First-principles data

CeY2NpO8 in Pmmm by HSE06 hybrid DFT → computed electronic band gap 2.2 eV
La2Au6Al in P-3m1 by r2SCAN meta-GGA → computed electronic band gap 0.0 eV
PbCuVO4(OH) in Pnma by r2SCAN meta-GGA → computed electronic band gap 1.5 eV
Pt2Te3S in C2/m by HSE06 hybrid DFT → computed electronic band gap 0.0 eV
Rb2Pa2O5F2 in I4/mmm by HSE06 hybrid DFT → computed electronic band gap 4.7 eV
Zn4Ga4Al in I4/mmm by r2SCAN meta-GGA → computed electronic band gap 0.0 eV
Bi3InTe4 in Pm by HSE06 hybrid DFT → computed electronic band gap 0.0 eV
Na2CrTi2S6 in C2/m by HSE06 hybrid DFT → computed electronic band gap 1.2 eV
PrTbH2I4 in P-6m2 by HSE06 hybrid DFT (remark: 4f levels left out) → computed electronic band gap 3.5 eV
NaIn2PuBr6 in R3 by HSE06 hybrid DFT → computed electronic band gap 3.0 eV
Li2ThTe3 in C2/m by HSE06 hybrid DFT → computed electronic band gap 1.9 eV
Cs2KMg2H7 in I4/mmm by HSE06 hybrid DFT → computed electronic band gap 4.2 eV